DFT results

With r²SCAN, we obtain for K3YAs2O6 (space group P-3m1, No. 164) a number of electrons in occupied 4p states per As atom of 1.8, an As 4p-band center vs. VBM (occupied states) of -3.71 eV, a number of electrons in occupied 2p states per O atom of 5.0 and an O 2p-band center vs. VBM (occupied states) of -2.60 eV. Calculations on intermetallic TaNb2Sn (space group Ama2, No. 40) with r²SCAN yield a number of electrons in occupied 5d states per Ta atom of 4.0, a mean energy of the filled tantalum 5d states measured from the Fermi level of -1.82 eV, a number of electrons in occupied 4d states per Nb atom of 4.3, a mean energy of the filled niobium 4d states measured from the Fermi level of -1.79 eV, a number of electrons in occupied 5s states per Sn atom of 1.2 and a mean energy of the filled tin 5s states measured from the Fermi level of -8.40 eV. Calculations on Na5Pr4Si4O16F (space group I-4) with r²SCAN yield a number of electrons in occupied 2p states per F atom of 5.6 and a F 2p-band center vs. VBM (occupied states) of -3.16 eV. With r²SCAN, we obtain for intermetallic La3Mg2In3 (space group Immm, No. 71) a number of electrons in occupied 5d states per La atom of 2.4, a mean energy of the filled lanthanum 5d states measured from the Fermi level of -1.70 eV, a number of electrons in occupied 4f states per La atom of 0.1, a mean energy of the filled lanthanum 4f states measured from the Fermi level of -0.97 eV, a number of electrons in occupied 5s states per In atom of 1.3 and a mean energy of the filled indium 5s states measured from the Fermi level of -5.49 eV. Calculations on Y2Ir5InSi2 (yttrium iridium indium silicide) (space group P4/mbm, No. 127) with r²SCAN yield a number of electrons in occupied 4d states per Y atom of 2.1, a mean energy of the filled yttrium 4d states measured from the Fermi level of -3.44 eV, a number of electrons in occupied 5d states per Ir atom of 8.1, a mean energy of the filled iridium 5d states measured from the Fermi level of -3.20 eV, a number of electrons in occupied 5s states per In atom of 1.1 and a mean energy of the filled indium 5s states measured from the Fermi level of -6.74 eV. With r²SCAN, we obtain for PdPtSb4 (palladium platinum antimonide) (space group P2_1/c, No. 14) a number of electrons in occupied 5p states per Sb atom of 3.3 and a mean energy of the filled antimony 5p states measured from the Fermi level of -3.21 eV. Calculations on C2H10K4N2OPbSe4 (space group P-1, No. 2) with r2SCAN+rVV10 yield a number of electrons in occupied 3p states per K atom of 6.0, a K 3p-band center vs. VBM (occupied states) of -13.00 eV, a number of electrons in occupied 6s states per Pb atom of 1.4, a Pb 6s-band center vs. VBM (occupied states) of -8.04 eV, a number of electrons in occupied 6p states per Pb atom of 2.0 and a Pb 6p-band center vs. VBM (occupied states) of -3.63 eV. Calculations on Hg(ClO4)2·6H2O (space group P-3m1) with r2SCAN+rVV10 yield a number of electrons in occupied 5d states per Hg atom of 10, a Hg 5d-band center vs. VBM (occupied states) of -3.71 eV, a number of electrons in occupied 1s states per H atom of 0.3, a H 1s-band center vs. VBM (occupied states) of -6.73 eV, a number of electrons in occupied 3p states per Cl atom of 1.4 and a Cl 3p-band center vs. VBM (occupied states) of -7.44 eV. With r²SCAN, we obtain for SrPd2PtAs (strontium palladium platinum arsenide) (space group P4/nmm, No. 129) a number of electrons in occupied 4p states per As atom of 3.8 and a mean energy of the filled arsenic 4p states measured from the Fermi level of -4.18 eV. With r²SCAN, we obtain for ZrTi4Rh5 (space group P4/mmm) a number of electrons in occupied 4d states per Zr atom of 3.0, a mean energy of the filled zirconium 4d states measured from the Fermi level of -2.15 eV, a number of electrons in occupied 3d states per Ti atom of 2.7, a mean energy of the filled titanium 3d states measured from the Fermi level of -2.99 eV, a number of electrons in occupied 4d states per Rh atom of 8.3 and a mean energy of the filled rhodium 4d states measured from the Fermi level of -3.56 eV. Calculations on intermetallic Ta4Ir5 (space group I4/mmm, No. 139) with r²SCAN yield a number of electrons in occupied 5d states per Ta atom of 3.9, a mean energy of the filled tantalum 5d states measured from the Fermi level of -3.42 eV, a number of electrons in occupied 5d states per Ir atom of 7.9 and a mean energy of the filled iridium 5d states measured from the Fermi level of -4.01 eV. With r2SCAN+rVV10, we obtain for CsScCl3 (cesium scandium chloride) (space group P6_3/mmc, No. 194) a number of electrons in occupied 5p states per Cs atom of 6.0, a mean energy of the filled cesium 5p states measured from the Fermi level of -11.11 eV, a number of electrons in occupied 3d states per Sc atom of 1.7, a mean energy of the filled scandium 3d states measured from the Fermi level of -3.71 eV, a number of electrons in occupied 3p states per Cl atom of 5.6 and a mean energy of the filled chlorine 3p states measured from the Fermi level of -6.61 eV. With r2SCAN+rVV10, we obtain for K2NiSe2 (potassium nickel selenide) (space group Immm, No. 71) a number of electrons in occupied 3p states per K atom of 6.0, a K 3p-band center vs. VBM (occupied states) of -14.42 eV, a number of electrons in occupied 3d states per Ni atom of 8.8, a Ni 3d-band center vs. VBM (occupied states) of -1.20 eV, a number of electrons in occupied 4p states per Se atom of 5.0 and a Se 4p-band center vs. VBM (occupied states) of -2.74 eV. With r²SCAN, we obtain for intermetallic Zr12In3Ga (space group P4/mmm, No. 123) a number of electrons in occupied 4s states per Ga atom of 1.1, a mean energy of the filled gallium 4s states measured from the Fermi level of -6.74 eV, a number of electrons in occupied 4p states per Ga atom of 2.5 and a mean energy of the filled gallium 4p states measured from the Fermi level of -2.33 eV. Calculations on Mg2HgCdSe4 (magnesium mercury cadmium selenide) (space group I-42m, No. 121) with r2SCAN+rVV10 yield a number of electrons in occupied 5d states per Hg atom of 10, a Hg 5d-band center vs. VBM (occupied states) of -6.01 eV, a number of electrons in occupied 4d states per Cd atom of 10, a Cd 4d-band center vs. VBM (occupied states) of -7.66 eV, a number of electrons in occupied 4p states per Se atom of 5.3 and a Se 4p-band center vs. VBM (occupied states) of -1.81 eV. Calculations on Y4RuCu2In (space group R-3m) with r²SCAN yield a number of electrons in occupied 5s states per In atom of 1.2, a mean energy of the filled indium 5s states measured from the Fermi level of -5.83 eV, a number of electrons in occupied 5p states per In atom of 2.6 and a mean energy of the filled indium 5p states measured from the Fermi level of -1.89 eV. Calculations on MgPd9Zn2 (space group P4/mmm) with r²SCAN yield a number of electrons in occupied 4d states per Pd atom of 9.4, a mean energy of the filled palladium 4d states measured from the Fermi level of -2.61 eV, a number of electrons in occupied 3d states per Zn atom of 10 and a mean energy of the filled zinc 3d states measured from the Fermi level of -7.01 eV. Calculations on La2NiAuC (lanthanum nickel gold carbide) (space group P4/mmm, No. 123) with r²SCAN yield a number of electrons in occupied 5d states per La atom of 2.1, a mean energy of the filled lanthanum 5d states measured from the Fermi level of -2.57 eV, a number of electrons in occupied 4f states per La atom of 0.2, a mean energy of the filled lanthanum 4f states measured from the Fermi level of -2.24 eV, a number of electrons in occupied 3d states per Ni atom of 8.7 and a mean energy of the filled nickel 3d states measured from the Fermi level of -2.46 eV. With r2SCAN+rVV10, we obtain for PbBi2Se2S2 (space group R-3m, No. 166) a number of electrons in occupied 6s states per Pb atom of 1.9, a Pb 6s-band center vs. VBM (occupied states) of -7.25 eV, a number of electrons in occupied 6p states per Pb atom of 1.5, a number of electrons in occupied 6s states per Bi atom of 2.0, a Bi 6s-band center vs. VBM (occupied states) of -10.43 eV and a number of electrons in occupied 6p states per Bi atom of 2.3. Calculations on intermetallic YMg2Pd4Sn (space group R-3m, No. 166) with r²SCAN yield a number of electrons in occupied 4d states per Y atom of 2.1, a mean energy of the filled yttrium 4d states measured from the Fermi level of -2.90 eV, a number of electrons in occupied 4d states per Pd atom of 9.5, a mean energy of the filled palladium 4d states measured from the Fermi level of -3.40 eV, a number of electrons in occupied 5s states per Sn atom of 1.4 and a mean energy of the filled tin 5s states measured from the Fermi level of -8.33 eV. With r²SCAN, we obtain for intermetallic FeNiCu (space group Imm2, No. 44) a number of electrons in occupied 3d states per Fe atom of 6.7, a mean energy of the filled iron 3d states measured from the Fermi level of -3.24 eV, a number of electrons in occupied 3d states per Ni atom of 8.9, a mean energy of the filled nickel 3d states measured from the Fermi level of -2.14 eV, a number of electrons in occupied 3d states per Cu atom of 9.7 and a mean energy of the filled copper 3d states measured from the Fermi level of -3.36 eV. With r²SCAN, we obtain for KBa2LaF8 (potassium barium lanthanum fluoride) (space group I-4m2, No. 119) a number of electrons in occupied 3p states per K atom of 6.0, a K 3p-band center vs. VBM (occupied states) of -8.93 eV, a number of electrons in occupied 5p states per Ba atom of 5.9, a Ba 5p-band center vs. VBM (occupied states) of -8.08 eV, a number of electrons in occupied 5d states per La atom of 0.9 and a La 5d-band center vs. VBM (occupied states) of -1.46 eV. With r²SCAN, we obtain for Co2Ni5Pd (space group Pbam) a number of electrons in occupied 3d states per Co atom of 7.7, a mean energy of the filled cobalt 3d states measured from the Fermi level of -3.14 eV, a number of electrons in occupied 3d states per Ni atom of 8.8, a mean energy of the filled nickel 3d states measured from the Fermi level of -2.33 eV, a number of electrons in occupied 4d states per Pd atom of 9.3 and a mean energy of the filled palladium 4d states measured from the Fermi level of -3.90 eV. With r²SCAN, we obtain for CaRh2Sn (space group Fm-3m) a number of electrons in occupied 4d states per Rh atom of 8.7, a mean energy of the filled rhodium 4d states measured from the Fermi level of -2.50 eV, a number of electrons in occupied 5s states per Sn atom of 1.4, a mean energy of the filled tin 5s states measured from the Fermi level of -8.37 eV, a number of electrons in occupied 5p states per Sn atom of 2.9 and a mean energy of the filled tin 5p states measured from the Fermi level of -3.74 eV.